First-principles data

We ran DFT-r2SCAN on one impact of a neutral 50 eV Kr atom on fluorinated m-HfO2(-111) slab with F coverage of 18.3 nm⁻² (0° incidence (along the normal), aimed 0.1 Å from the top Hf atom, passing an F 1.8 Å above the top at 0.54 Å and an Hf at the top at 0.10 Å, slab temperature 0 K) (remark: not checked against measurements; one trajectory, not a mean) and found that its lasting energy change (of the relaxed slab and whatever left it, at rest, over the untouched slab and the free projectile) is 7.93 eV.
When one impact of a neutral 25 eV Xe atom on non-crystalline SiO2 with Si-CH3 groups at 4.1 per nm² (incident along the normal, on a line that passes 0.98 Å from H 1.2 Å above the top and 1.54 Å from H 1.4 Å above the top, slab at 0 K) is calculated with DFT-r2SCAN (remark: not checked against measurements; a longer run might end differently; one trajectory, not a mean; a learned potential made the glass), the lasting energy change (of the relaxed slab holding the Xe and whatever left it, at rest, over the untouched slab and the free projectile) is 1.62 eV.